Calculated properties

Formula & Space group & Case & Method & Remark & Result \\
\hline
OH-terminated amorphous SiO₂ (4.1 OH nm⁻²) & - & MoF6 adsorbed on a full inhibitor layer of ethanol (bound by EtOH + OH* → C2H5O* + H2O; 3.4 per nm²), lateral cell area: 1.45 nm² & transition-state theory on HSE06-D3(BJ)//r²SCAN+rVV10 & not checked against measurements; one patch of a glass that a learned potential made; the slab has a lower form; with estimated vibrations & base-10 logarithm of the rate constant for desorption of the intact molecule in s⁻¹ at 250 °C 12.7 \\
fcc Ir(111) / C54 TiSi2(001) junction & - & listed from the bottom up, matched at 3:1 surface cells, strained by up to 0.7%, close-packed rows parallel, with a the shortest axis and c the longest & r²SCAN & an idealized interface & interlayer spacing between the lower Ir and the upper TiSi₂ 2.06 Å; nearest-neighbor Ir-Si separation between the lower Ir and the upper TiSi₂ 2.36 Å; nearest-neighbor Ir-Ti separation between the lower Ir and the upper TiSi₂ 2.59 Å \\
elementary step Al(C₂H₅)₂* → Al(C₂H₅)* + C₂H₅* on Al-terminated γ-phase TiAl(110) & - & - & harmonic transition-state theory on optB88-vdW//rev-vdW-DF2 & the same calculation in rev-vdW-DF2 missed its lab check on barriers; no saddle, as the path falls straight to the products; a reactant or product has no intact minimum & log10 k_b (s⁻¹ per site, unit coverages) at 300 °C 10.9 \\
wurtzite AlN & P63mc & vacancy of Al, charge -2, spin 1/2, about Cs symmetry, nucleus: Al with 4 N at 1.88 to 1.90 Å, 4.62 Å from the atom with the most spin, mean of 2 alike & DD-PBE0 on HSE06 geometries & - & spin density integrated over the atom's Voronoi cell 0.003 electrons \\
diamond cubic Si & Fd-3m & Sn on Si's site next to interstitial Fe, charge +1, spin 3/2, about C2v symmetry, nucleus: Si with 4 Si at 2.35 to 2.36 Å, 4.55 Å from the atom with the most spin, mean of 2 alike & DD-PBE0 on HSE06 geometries & - & spin density integrated over the atom's Voronoi cell 0.006 electrons \\
gaseous triisopropylaluminium (Al(iPr)3) & - & Al atom (bonded to 3 C), isolated gas-phase molecule & HSE06 ΔSCF on r²SCAN+rVV10 geometries & its lab check passed, but lacked some of these elements & Al 2p3/2 core-level shift with respect to Al bound to 3 Cl atoms in gaseous AlCl₃ -4.00 eV \\
amorphous InGaZnO4 of low density (5.24 g/cm³) & - & O atom (of a hydroxyl; neighbours Zn at 1.96 Å (which has 4 O), In at 2.13 Å (5 O); H at 0.966 Å; 0.97 Å from the defect) at interstitial H (charge +1; as a hydroxyl; nearest metals Zn at 2.5 Å, In at 2.7 Å, Ga at 3.2 Å, Ga at 3.4 Å and Zn at 3.5 Å) & r²SCAN & such values missed their lab check; a learned potential made the glass & ¹⁷O NMR quadrupolar coupling parameter C_Q -6.41 MHz; η (EFG) 0.65 \\
amorphous In-Zn oxide (In:Zn = 1:3) & - & O atom (neighbours Zn at 1.89 Å (which has 4 O), Zn at 1.94 Å (4 O), Zn at 1.98 Å (4 O), Zn at 2.08 Å (4 O)), defect-free, quenched sample 2, 1 eV broadening, energy scale calibrated to ZnO's measured peak & r²SCAN with half a core hole & such values missed their lab check; a learned potential made the glass & O K-edge absorption onset at a cross section of 0.25 Mb 532.13 eV; center of gravity of the O K-edge absorption from 528 to 548 eV 538.96 eV; O K-edge XAS peak position (1st of 3 peaks) 534.9 eV; energy of the 2nd of 3 maxima in the oxygen K-edge X-ray absorption spectrum 537.7 eV; photon energy at the 3rd of 3 O K-edge absorption maxima 544.8 eV \\
interstitial Na in amorphous Si₂N₂O & - & charge: +1, configurational average over supercells & HSE06 on r²SCAN geometries & not checked against measurements; a learned potential made the glass; the guest binds to a flaw of the glass in some cells & energy barrier to migrate 10 Å from the most stable site 2.45 eV \\
interstitial K in amorphous Si₄O₅N₂ & - & q = +1, average of the lowest-energy sites of the cells & r²SCAN & a learned potential made the glass & Bader charge of K 0.90 e; spin moment of the whole cell (N↑ − N↓) 0 μ_B \\
amorphous In-Ga-Zn-O (In:Ga:Zn = 1:3:2) & - & O atom (bonded to 2 Ga and 2 Zn; 3.79 Å from the defect) at an O vacancy holding two H (charge +2; as one H on metal and a hydroxyl; the missing O was bonded to 2 In, 1 Ga and 1 Zn; nearest metals Ga at 1.7 Å, In at 2.2 Å, Zn at 2.6 Å, In at 2.7 Å and Ga at 3.7 Å) & r²SCAN & such values missed their lab check; a learned potential made the glass & ¹⁷O NMR quadrupolar coupling parameter C_Q 2.82 MHz; η (EFG) 0.89 \\
Sn_Ga + F near the interface of amorphous Al₂O₃ on amorphous InGaZnO₄ & - & 0.6 angstroms inside the InGaZnO₄ (amorphous) from interface 1 & HISS & one site in one model; shallow levels aren't counted; includes a wider rearrangement of the stack & most stable defect charge state with the Fermi energy at the amorphous InGaZnO₄ valence-band edge 2 e; q at E_F = E_CBM of amorphous InGaZnO₄ 0.00 e \\
free-standing (100) slab of antipolar orthorhombic (Pbca) Hf₀.₅Zr₀.₅O₂ with 6 cation layers & - & cations ordered in alternating Hf and Zr planes, 4 H₂O added to each face of the 27 Å² surface cell, Miller indices for a 10.0 × 5.2 × 5.1 Å cell & one-shot HSE06 on r²SCAN+rVV10 orbitals and geometries & not checked against measurements; some molecules are loosely bound and turn easily; sensitive to the arrangement of H & change in ionization potential relative to the bare film (from the bulk VBM, averaged over both surfaces) 0.10 eV \\
H atom transfer from adsorbed CH₃C(CH)CH₂ to the Al-terminated RuAl(100) surface, leaving CH₃C(C)CH₂* & - & - & RPBE//rev-vdW-DF2 & not checked against measurements & surface reaction energy ΔE, each adsorbate in its own cell 0.56 eV \\
an isolated pair of neutral K and W atoms & - & lowest electronic state found, positive if the W end is positive & scalar-relativistic r²SCAN & - & μ at 0.3 Å separation -0.97 D; μ at 0.35 Å separation -2.70 D; μ at 0.4 Å separation -1.80 D; μ at 0.45 Å separation -1.89 D; μ at 0.5 Å separation -1.99 D; μ at 0.6 Å separation -1.70 D \\
polar orthorhombic (Pca21) HfO2 with N on 6.25% of the anion sites and compensating vacancies on 3.12% of the O sites & - & stress-free, Hf32O58N4 cell & r²SCAN+rVV10 & - & mean Bader net atomic charge on hafnium 2.71 e; mean Bader net atomic charge on oxygen -1.37 e; mean Bader net atomic charge on nitrogen -1.80 e \\
the gas-phase dissociative ionization e⁻ + WO2I2 → WOI2⁺ + O + 2 e⁻ & - & - & CCSD(T)//ωB97X-D3(BJ) & not checked against measurements; some of this molecule's thresholds have a large triples correction & thermochemical threshold at 0 K 15.16 eV \\
AuCuSn & I4/mmm & (111) single crystal, in-plane transport perpendicular to [1-10], fully diffuse surface scattering (p = 0) & r²SCAN + a Boltzmann size-effect model & not checked against measurements; its bulk resistivity comes from a calculation that missed its lab check & line resistivity at 295 K (5 nm CD, aspect ratio 1) 40.2 μΩ cm; line resistivity at 295 K (10 nm CD, aspect ratio 1) 27.8 μΩ cm; line resistivity at 295 K (20 nm CD, aspect ratio 1) 21.5 μΩ cm \\
third intermediate in the aqueous cleavage of the Zr-O bond of Zr(OH)3-OZr(OH)3 (a cluster model of ZrO2) by HO2⁻ (keeping its O-O bond) & - & 3 further explicit waters, etchant at 1 mol/L, a path on which the metal first binds the new group; at this point: with the bond whole and a new group other than water on the metal & B3LYP-D4/C-PCM & - & Zr(central)–O(leaving) bond length 1.980 Å \\
Ti substituting for one Si atom at a depth of 5.1 Å in Si-terminated PtSi(011) & - & b < a < c setting & RPBE on rescaled rev-vdW-DF2 geometries & the same calculation in rev-vdW-DF2 missed its lab check on pure metals & formation energy of substitutional Ti on the Si site (referenced to the elemental solids) 0.27 eV \\
zinc-blende indium phosphide & F-43m & point defect Na(In), charge state -2, free-carrier scattering neglected, defect concentration 1 × 10²⁰ cm⁻³ & PBEsol (partly with r²SCAN force constants) + T-matrix and Boltzmann transport & the same calculation in r2SCAN missed its lab check on dopants that give free carriers & LTC at 300 K with the defect modelled solely by its mass difference ΔM 29.9 W/m·K \\
an O vacancy holding one H in amorphous Ga2O3 & - & charge +1, with H bonded to Ga at 1.78 Å, Ga at 1.78 Å, and 2.57 Å from the nearest O & r²SCAN & a learned potential made the glass; this method's wavenumbers just missed their lab check & frequency of the highest harmonic H mode 1468 cm⁻¹; Bader charge of H -0.50 e \\
one rhodium atom on free-standing monolayer 1H-MoS₂ with one molybdenum vacancy & - & - & RPBE on r²SCAN+rVV10 geometries & not checked against measurements; a trap on the path costs more to leave; assumes that the spin changes freely; leaving the opening costs more & barrier to cross the sheet from its landing position 0.12 eV \\
hydroxylated monoclinic HfO₂(-111) slab carrying 2.3 bridging and 2.3 terminal OH groups per square nanometer & - & band of the O-H stretch of OH bonded to Hf (one mode per cell) at the reacting site before the step OH* + CF3COOH → O2CCF3* + H2O, lateral cell size 1.3 nm² & GGA-PBEsol & not checked against measurements & per-cell infrared absorption intensity for light polarized normal to the surface 10 km/mol \\